crystal; symmetry; method; computed largest energy gap near the Fermi level [eV]; computed energy gap between occupied and unoccupied states [eV]
Mg3Nb6O11; P-3m1; r2SCANh; 1.159; 1.159
BaSb2B2O7; R32; r2SCAN; 2.954; 2.954